DFT results

According to HSE06 on r²SCAN+rVV10 geometries, a 5-layer stack of BN in Ab Ca Ab Ca Ab stacking (stacking sequence read from the bottom up, capital letters denote anions) (remark: not checked against measurements) has an electrostatic potential offset of layer 2 relative to layer 1 (averaged over each layer's atoms, layers labelled from the bottom) of -87.8 mV, an electrostatic potential offset of layer 3 relative to layer 2 (averaged over each layer's atoms, layers labelled from the bottom) of 111.1 mV, an electrostatic potential offset of layer 4 relative to layer 3 (averaged over each layer's atoms, layers labelled from the bottom) of -111.1 mV and an electrostatic potential offset of layer 5 relative to layer 4 (averaged over each layer's atoms, layers labelled from the bottom) of 87.8 mV.

At the PBEsol level, the band of the bend of OH bonded to Si (mixed with the motion of the slab's own bonds; Si-O stretch of OH bonded to Si; the higher in wavenumber of 2 such; 4 modes per cell) at the reacting site before the step O-H* + Hf(OMe)4 → O-Hf(OMe)3* + MeOH on α-cristobalite SiO<sub>2</sub>(101) with a single-silanol density of 4.9 nm⁻² (1.6 nm² per periodic cell) (remark: not checked against measurements) shows an IR band intensity per simulation cell (electric field along the surface normal) of 93 km/mol.

At the r2SCAN level, Co substituting for Ru at the metastable form of the coincidence interface of RuAl(110) with O-terminated α-quartz SiO2(0001) (solute in place of Ru, 0.6 Å away from the interface plane, areal density one solute per 1.26 nm², 10:6 cell matching, rotation angle 0°, SiO<sub>2</sub> in-plane strains of 1.1% and -1%) (remark: not checked against measurements; an idealized interface, with no sites tried inside the SiO2; the partner has distorted; the clean interface may be only metastable; the host has moments that may be an artifact; the interface was relaxed in a higher electronic state) shows a ΔE<sub>seg</sub> from a substitutional site in bulk RuAl (negative = attractive) of -0.84 eV.

At the r²SCAN+rVV10//rev-vdW-DF2 level, Ru(PhEt) adsorbed on Ru(0001) (PhEt: ethylbenzene) (remark: the same calculation in rev-vdW-DF2 missed its lab check) shows a formation energy E<sub>f</sub> with respect to solid ruthenium and gaseous CH<sub>4</sub> and H<sub>2</sub> of 7.36 eV.

According to optB88-vdW//r²SCAN+rVV10, the reaction MoCl5 → MoCl4* + Cl* at a full inhibitor layer of butanal (bound by butanal → C4H7O* + ½ H2; 5.6 per nm²), less one molecule per cell, on clean TiN(100) surface (in-plane cell area 1.78 nm²) (remark: not checked against measurements; from a constrained structure, not a true saddle) has a transition-state energy relative to the separated reactants of -1.14 eV and a shift of the transition-state energy by the inhibitor, inhibited less uninhibited surface, each at its best site of 3.93 eV.

At the PBEsol on r²SCAN+rVV10 geometries level, a free-standing (101) film of 6 cation layers cut from tetragonal (P42/nmc) Hf0.5Zr0.5O2 (indexed on a 3.6 × 3.6 × 5.2 Å cell, Hf and Zr in alternate planes, bare, doped with 2 La for Hf and 1 O vacancy per 45 Å² cell, dopants in the middle layers) (remark: not checked against measurements; includes the doped film's leaving its phase) shows a reaction energy for La doping that consumes hexagonal La<sub>2</sub>O<sub>3</sub> and yields monoclinic HfO<sub>2</sub> of -0.439 eV per La and an absolute change on doping in the vacuum-level difference between the two faces of 0.42 eV.

At the LDA level, erbium-doped wurtzite GaN (4.17% of cation sites) (no applied stress, one quasirandom Ga<sub>46</sub>Er<sub>2</sub>N<sub>48</sub> supercell, lowest-energy route found for polarity inversion of 48 f.u., path unconstrained) (remark: not checked against measurements) shows a polarisation switching barrier of 114.2 meV per formula unit.

At the r²SCAN-D4/SMD//B3LYP-D4 level, the aqueous silicon nitride etch step in which water breaks the Si-N bond of the model cluster Si(NH<sub>2</sub>)<sub>3</sub>-NH<sub>2</sub> with the help of F⁻ (1 M etchant, 3 more waters treated explicitly, associative channel, distinct from the lowest-lying path found) (remark: this method missed its lab check; ωB97M-V's Si-N barriers are far below those from measured etch rates) shows an activation free energy at 25 °C (largest rise from the reactants or any earlier minimum) of 88.7 kJ mol⁻¹.